r2SCAN+U run on VTi2Sr3O9 [C2/m] finished: Vzz at the Ti nucleus = 2.05 ×10²¹ V/m², η of the EFG at Ti = 0.03, absolute value of eQV_zz/h at the titanium nucleus = 12.2 MHz, max. NQR freq. (Ti) = 2.62 MHz, Vzz at the V nucleus = 3.41 ×10²¹ V/m², η of the EFG at V = 0.02
DFT (r2SCAN) run on gold diantimonide [Pa-3] finished: Vzz at the Sb nucleus = -2.70 ×10²¹ V/m², η of the EFG at Sb = 0.00, absolute value of eQV_zz/h at the antimony nucleus = 35.5 MHz, max. NQR freq. (Sb) = 10.6 MHz
r2SCAN+rVV10 run on PdRbPS4 [I4/mcm] finished: Vzz at the S nucleus = 15.3 ×10²¹ V/m², η of the EFG at S = 0.92, absolute value of eQV_zz/h at the sulfur nucleus = 25.7 MHz, max. NQR freq. (S) = 14.6 MHz
DFT (r2SCAN) run on CuLaSi3 [I4mm] finished: Vzz at the La nucleus = -1.15 ×10²¹ V/m², η of the EFG at La = 0.00, absolute value of eQV_zz/h at the lanthanum nucleus = 5.72 MHz, max. NQR freq. (La) = 1.23 MHz, Vzz at the Cu nucleus = -0.74 ×10²¹ V/m², η of the EFG at Cu = 0.00